With BLYP, we obtain for rhombohedral LiScPb2O6 in R3, rhombohedral (remark: doubtful: it includes the strain energy of another functional's geometry) a formation energy from the elements of -1.8 eV per atom.
With r²SCAN, we obtain for rhombohedral HfZrCr3Mo in R3m, rhombohedral a density ρ of 9.232 g/cm³, a mean nearest-neighbor separation of 2.691 Å, a unit-cell edge length a of 5.086 Å, a c of 12.57 Å, an average bond length from Cr to its 6 closest atoms of 2.548 Å and an average bond length from Mo to its 6 closest atoms of 2.558 Å.